Calculations on a neutral Au-on-Nb antisite in NbRuAu (Cmcm) (36-atom cell, from the pure elements) with HSE06 hybrid DFT (remark: doubtful: it includes the strain energy of another functional's geometry) yield a formation energy of 1.3 eV.

With HSE06 hybrid DFT, we obtain for L12 FePd₃ a mean density of states in a window of roughly ±0.4 eV centred on EF of 0.397 states/eV per atom, a spin polarisation of the electronic states near the Fermi level of -29.81 % and a maximum site-projected spin moment of 3.842 Bohr magnetons. Measurements on it find an ordered moment of 3.1 μB (Cu3Au type, for Fe, atomically ordered, neutron diffraction).

With DFT (PBEsol), we obtain for orthorhombic BeMg₄S₄Se₂Zn (Amm2, #38) a conduction-band effective mass of 0.35 m_e.

With r2SCAN meta-GGA, we obtain for orthorhombic AuGaTiZn (Pmmm, #47) a mean density of states in a window of roughly ±0.4 eV centred on EF of 0.549 states/eV per atom.

Calculations on monoclinic AuCu₃V₂ (Pm, #6) with DFT (PBEsol) (remark: doubtful) yield an energy of mixing ΔE_mix (reference states: VAu₂ and VCu₂, both in space group Cmcm) of -12.54 meV atom⁻¹.

Calculations on the Ca_Sr defect in tetragonal B₂NRh₂Sr (I4/mmm, #139) (1 out of 5) with PET-MAD-S 1.6 (machine-learned potential) yield a substitution energy E_sub of -0.2 eV.

With rVV10, we obtain for the Bi_Sn defect (next to 6 S) in trigonal NbS₃SeSn (P3m1, #156) (1 out of 6) a substitution energy E_sub of 1.3 eV.

With HSE06 hybrid DFT, we obtain for tetragonal In₅LiS₄Se₄ (P4̄2m, #111) a mean atomic volume of 27 A^3/atom.